| Formula | Space group | Theory | Atomic volume [Å³/atom] |
|---|---|---|---|
| ZrCdIn₂ | P4/mmm | TM | 21.0 |